compound; system; functional; remark; ruthenium 3d5/2 electron binding energy below the Fermi level after calibration against a single experimental peak [eV]; ΔE_B(Ru 3d5/2) relative to the substrate line [eV]
Ru(0001)-(2×2) with 0.25 ML of O in hcp sites; "surface Ru atom (bonded to 9 Ru, and to O of the adsorbate; 1.2 Å below the adsorbate-free surface's top heavy atom; one of 3 alike) beside reacted MeSO3H (split into CH3O3S (on Ru) and H (on O)), coverage 0.99 per nm²"; PBEsol ΔSCF on r2SCAN+rVV10 geometries; "its lab check passed, but had no case like this; other products may be lower"; 279.93; -0.06